DFT results

Compound; Symmetry; System; Method; Remark; Result; measured
Sr4OBr6; P63mc; -; r²SCAN+rVV10; -; E_f -2.6 eV per atom; -
MgCr(BO3)2; R-3; -; GGA-PBE; -; "maximum local magnetic moment 1.77 μ_B; magnetization 0.26 T; magnitude of the spin polarization at the Fermi level 100 %; energy by which FM order is favored over the best competing order 20 meV per magnetic atom"; -
Tb3NiAl5; P-62m; -; r2SCAN meta-GGA; -; "mass density 6.16 g cm⁻³; formation energy ΔEcp relative to the most competing phases 6 meV per atom; density of states at the Fermi level 0.29 per eV per atom"; -
Ra4Ba2Au3As3; P-3m1; -; r²SCAN+rVV10; -; volume 33 Å³/atom; -
KTiH5; P4/n; -; GGA-PBE; -; "mass density 2.30 g cm⁻³; formation energy ΔEcp relative to the most competing phases 67 meV per atom; cohesive energy of the solid 2.70 eV per atom"; -
Ra4CuO5; I4/m; -; r²SCAN+rVV10; -; "maximum local magnetic moment 0.61 μ_B; magnetization 0.00 T; energy by which FM order is favored over the best competing order -2 meV per magnetic atom"; -
SrCO3; R32; -; HSE06 hybrid DFT; -; total magnetic moment per atom 0.0 μB/atom; -
K2CuTaSe4; Fddd; -; HSE06 hybrid DFT; -; E_f -1.1 eV per atom; -
CsRuCl6; R-3m; -; r2SCAN meta-GGA; the magnetic order is undecided; maximum local magnetic moment 1.79 μ_B; -
β-SbO2; C2/c; -; r²SCAN+rVV10; -; E_f -1.6 eV per atom; Sb2O4 (phase not stated): formation enthalpy -895 kJ/mol (298 K)
Ba2Y5H12; I4/mmm; -; r2SCAN meta-GGA; -; E_f -0.7 eV per atom; -
SiAs2S4; P-421m; -; r²SCAN+rVV10; -; computed Eg^dir 2.34 eV; -
LuZn2Al2; Cmmm; -; r2SCAN meta-GGA; -; E_f -0.3 eV per atom; -
BaPbF4; Pmn2_1; without spin polarization; PBE0; -; computed energy band gap 6.8 eV; -
Mg4NiSiH4; Pmm2; -; r2SCAN meta-GGA; -; "mass density 2.45 g cm⁻³; formation energy ΔEcp relative to the most competing phases 42 meV per atom; cohesive energy of the solid 2.80 eV per atom"; -
PdPtSe2; Pmna; -; r²SCAN+rVV10; -; "mass density 8.90 g cm⁻³; formation energy ΔEcp relative to the most competing phases 53 meV per atom; cohesive energy of the solid 4.32 eV per atom"; -
CsNiPO4; P-1; -; r2SCAN meta-GGA; -; E_f -2.1 eV per atom; -
Dion–Jacobson layered perovskite CsBa2Ta3O10; -; -; r2SCAN meta-GGA; -; volume 16 Å³/atom; -
Li2V(PO4)F2; C2; -; r2SCAN meta-GGA; -; "maximum local magnetic moment 1.55 μ_B; magnetization 0.00 T"; -
Ti7O9; C2/m; -; r²SCAN+U; -; E_f -2.9 eV per atom; -
half-Heusler NaMgP; -; -; r²SCANh; -; computed energy band gap 2.6 eV; -
Na3Fe2O5; P1; -; r²SCAN+U; -; total magnetic moment per atom 0.0 μB/atom; -
Hg3S2Cl2; C222; -; r2SCAN meta-GGA; -; "mass density 6.22 g cm⁻³; formation energy ΔEcp relative to the most competing phases 27 meV per atom; cohesive energy of the solid 1.93 eV per atom"; Hg3S2Cl2 (α (corderoite), body-centred cubic, I213): density 6.9 g/cm³ (from X-ray cell)
LiSi2N3; Cmc2_1; -; r2SCAN meta-GGA; -; "elastic shear modulus 131.9 GPa; Young's modulus (Y) 314 GPa"; -